With rev-vdW-DF2, we obtain for CHCHCCH(O)CH2CH2CCH(ads) → CHCHCCH(O)CH2CH2CC(ads) + H(ads) on the Rh(100) surface a carbon-hydrogen distance in the activated complex (bond being broken) of 1.52 Å, a magnitude of the TS imaginary frequency with the slab atoms held fixed of 801 1/cm, a q_ads(TS), net Bader charge of -1.13 e and a change in forward activation energy on including zero-point energy of -0.15 eV.
With rev-vdW-DF2, we obtain for the reaction Ru(C6H6)(tmm)* → Ru(cyclo[CCHCHCHCHCH])(tmm)* + H* on Ru(0001) precovered with 7.5 CO per nm² (1.59 nm² cell, tmm: trimethylenemethane) a carbon-hydrogen distance in the activated complex (bond being broken) of 1.59 Å, a magnitude of the TS imaginary frequency with the slab atoms held fixed of 795 1/cm, a q_ads(TS), net Bader charge of 0.13 e and a change in forward activation energy on including zero-point energy of -0.15 eV.
Calculations on the reaction Ru(chd)(CO)3* → Ru(cyclo[CH2CHCHCHCHCH])(CO)3* + H* on Al-terminated RuAl(100) precovered with 16.1 H per nm² (1.61 nm² cell, chd: 1,3-cyclohexadiene) with rev-vdW-DF2 yield a carbon-hydrogen distance in the activated complex (bond being broken) of 1.93 Å, a magnitude of the TS imaginary frequency with the slab atoms held fixed of 153 1/cm, a q_ads(TS), net Bader charge of -1.82 e and a change in forward activation energy on including zero-point energy of -0.13 eV.
With rev-vdW-DF2, we obtain for CH2N* → HCN* + H* on the Al-terminated Ni2Al3(10-11) surface a carbon-hydrogen distance in the activated complex (bond being broken) of 1.92 Å, a magnitude of the TS imaginary frequency with the slab atoms held fixed of 545 1/cm, a q_ads(TS), net Bader charge of -2.52 e and a change in forward activation energy on including zero-point energy of -0.15 eV.
With rev-vdW-DF2, we obtain for the reaction Ni(CH2CHCH2)2* → Ni(CH2CHCH2)(CH2CHCH)* + H* on Ni/Si-terminated NiSi(111) precovered with 2.6 H per nm² (1.16 nm² cell) (remark: the layer rearranges into a higher form than its reference, and a lower one may exist) a carbon-hydrogen distance in the activated complex (bond being broken) of 1.44 Å, a magnitude of the TS imaginary frequency with the slab atoms held fixed of 1220 1/cm, a q_ads(TS), net Bader charge of -1.88 e and a change in forward activation energy on including zero-point energy of -0.19 eV.
With rev-vdW-DF2, we obtain for CH2CCH2(ads) → CH2CCH(ads) + H(ads) on the Pt(111) surface a carbon-hydrogen distance in the activated complex (bond being broken) of 1.51 Å, a magnitude of the TS imaginary frequency with the slab atoms held fixed of 839 1/cm, a q_ads(TS), net Bader charge of -0.01 e and a change in forward activation energy on including zero-point energy of -0.15 eV.
Calculations on the reaction Ir(MeCp)(cod)* → Ir(cyclo[CCH2CH2CHCHCH2CH2CH])(MeCp)* + H* on Ir(211) precovered with 7.7 CO per nm² (1.82 nm² cell, cod: 1,5-cyclooctadiene) with rev-vdW-DF2 yield a carbon-hydrogen distance in the activated complex (bond being broken) of 1.47 Å, a magnitude of the TS imaginary frequency with the slab atoms held fixed of 818 1/cm, a q_ads(TS), net Bader charge of 0.37 e and a change in forward activation energy on including zero-point energy of -0.04 eV.
Calculations on the reaction Cu(dmap)* → Cu(CH3N(CH3)CH2C(CH3)O)* + H* on Al/Cu-terminated η2-CuAl(001) (axes b < c < a) (dmap: 1-dimethylamino-2-propoxide) with rev-vdW-DF2 (remark: the barrier may be too low, as DFT didn't follow the whole path) yield a carbon-hydrogen distance in the activated complex (bond being broken) of 2.01 Å, a magnitude of the TS imaginary frequency with the slab atoms held fixed of 269 1/cm, a q_ads(TS), net Bader charge of -1.09 e and a change in forward activation energy on including zero-point energy of -0.21 eV.